compound; space group; system; method; remark; result
orthorhombic AlHf; Cmcm; N_i-v_Al associate, in a hole beside the vacant site; r2SCAN + defect scattering theory; not checked against measurements; "orientationally averaged specific residual resistivity (dilute limit) 30.8 μΩ cm per at.%; a-axis residual resistivity per atomic percent in the dilute limit 13.1 μΩ cm per at.%; dilute-limit defect resistivity per at.% for current along b 42.7 μΩ cm per at.%; specific residual resistivity along the c axis (dilute limit) 36.7 μΩ cm per at.%"
orthorhombic ReAl6; Cmcm; N_i-v_Al associate, vacancy on the 8f Al site, in another hole beside the vacant site; RPBE + defect scattering theory; "not checked against measurements; only the initial slope, as a whole at.% may add far less"; orientationally averaged specific residual resistivity (dilute limit) 98.6 μΩ cm per at.%